formula & space group & method & E$_{f}$ [eV atom⁻¹] \\
\hline
VMoPt$_{4}$ & Pmmm & MACE-MPA-0 (machine-learned potential) & -0.5 \\
Cs$_{2}$CaZn$_{2}$S$_{4}$ & C2/m & HSE & -1.4 \\
Ta2Ni & I4/mmm & PET-OMat-S (machine-learned potential) & -0.1 \\
Fe7Ge & Fm-3m & r²SCAN & 0.0 \\